DFT results

| compound | symmetry | case | functional | remark | result |
|---|---|---|---|---|---|
| CoSi2 | Fm-3m | fluorite-type structure, in tension along [111], other stresses relaxed | RPBE | the same calculation in r2SCAN missed its lab check; in r2SCAN an instability sets in before the peak | tensile σ_ideal (first true-stress peak) 31.0 GPa |
| wurtzite ZnO | #186 | complex of a vacancy on the oxygen sublattice and a sodium-on-zinc substitution, lowest-energy configuration for each charge state | DD-r²SCAN | not checked against measurements | relaxation volume in charge state -1 with the Fermi level at the valence band maximum -3.6 Å³; relaxation volume for q = -1, EF at the CBM -6.1 Å³; change in formation energy per unit tensile biaxial strain in the (001) plane for charge state -1 with the Fermi level at the valence band maximum 24 meV/%; strain sensitivity of the defect formation energy under [100] uniaxial tensile stress, signed minimum over orientations (q = -1, Fermi level at VBM) -4 meV/%; formation energy change per unit tensile strain under [100] uniaxial stress, highest value over orientations, q = -1, EF at the valence band maximum 28 meV/% |